We ran optB88-vdW//rev-vdW-DF2 on CHCHCCH* + O* → CHCCHC* + OH* on Ru(10-11) (remark: the same calculation in rev-vdW-DF2 missed its lab check) and found that its activation energy relative to the separately adsorbed reactants is 1.45 eV.

When cyclo[C(CHC)CHCHCHCH](ads) + O(ads) → cyclo[C(CC)CHCHCHCH](ads) + OH(ads) on Mo(110) is calculated with optB88-vdW//rev-vdW-DF2 (remark: the same calculation in rev-vdW-DF2 missed its lab check), the activation energy relative to the separately adsorbed reactants is 1.95 eV.